Computed values

| Compound | Space group | Theory | V/N [Å³/atom] |
|---|---|---|---|
| Ti3Nb3Al2C4 | P-3m1 | PET-MAD-S 1.6 (machine-learned potential) | 13.2 |